When Si24O47 [P2] is calculated with HSE06, the computed E_gap is 6.54 eV. We ran RPBE on the (110) surface of Pd13Te3 [Fd-3m] and found that its energy of carbon adsorption with the revised Perdew–Burke–Ernzerhof (RPBE) functional is 2.04 eV.